Task: estimate the HSE06-D3(BJ)//r2SCAN+rVV10 with a ωB97M-V cluster correction result for the reaction O-SiH(NMe2)2* + H2O → O-Si(NMe2)2(OH)* + H2 (co-reactant's ligand exchange; following O-H* + SiH(NMe2)3 → O-SiH(NMe2)2* + HNMe2; the grafted Si is bonded to one O of the surface) on α-cristobalite SiO2(101) with 4.9 single silanols per nm² (1.63 nm² cell) (remark: not checked against measurements).
Answer: E(pre-reaction complex) − E(surface) − E(gas-phase reactant) -0.68 eV, energy of the separated products relative to the separated reactants -1.06 eV and energy of the adsorbed products relative to the separated reactants, prior to desorption -0.68 eV

Q: What does HSE06-D3(BJ)//r2SCAN+rVV10 give for the etch step (*Ge)2GeI2 + I(g) → (*Ge)GeI3 + *Ge• (I• breaking the Ge-Ge back bond; once the site has reacted with 1 HI) on Ge(111), with one H on each top Ge atom (1.25 nm² cell) (remark: not checked against measurements; without the halogen atom's spin-orbit coupling)?
A: The E_ads of the reactant prior to reaction (more negative = stronger binding) is -0.75 eV and the ΔE (separated reactants → product, best site) is -0.70 eV.

Q: What does RPBE//r2SCAN+rVV10 give for the etch step (*N)2(*NH)Si(NH2) + HF(g) → (*N)(*NH)SiF(NH2) + *NH (HF breaking the Si-N back bond (to *N)) on NH₂/NH-terminated a-Si₃N₄ (4.3 NH₂ nm⁻², 4.3 NH nm⁻²) (at the Si that starts bonded to N at 1.71, N at 1.71, N at 1.81 and N at 1.85 Å, whose 1.85 Å bond breaks, 1.16 nm² cell) (remark: not checked against measurements; one patch of a glass that a learned potential made; one site of one small amorphous model; the surface is metastable, as it has a lower form)?
A: The E_ads = E(surface + reactant) − E(surface) − E(reactant) is -0.55 eV.